Computed values

compound & space group & system & method & density of states N(E) averaged over approximately E$_{F}$ ± 0.4 eV [states/eV per atom] \\
\hline
Ti$_{2}$Ni & Fd$\bar{3}$m & +2.4% axial strain in the [001] direction & PBE & 1.480 \\